First-principles data

According to RPBE//rev-vdW-DF2, the decomposition of surface-bound BHF to surface-bound BH and fluorine adatom on Rh(211) (remark: a lower path, on which other bonds change too, may exist) has a reaction barrier measured from the adsorbed reactant of 1.01 eV.
According to RPBE//rev-vdW-DF2, loss of a C atom from CCCHCCHCC* to the Ru(10-15) surface, leaving CCHCCHCC* + C* (remark: the barrier may be too low, as DFT didn't follow the whole path) has a reaction barrier measured from the adsorbed reactant of 1.38 eV.
At the rev-vdW-DF2 level, the decomposition of surface-bound MoOI to surface-bound MoI and oxygen adatom on Mo(110) (remark: this method missed its lab check) shows a reaction barrier measured from the adsorbed reactant of 0.39 eV.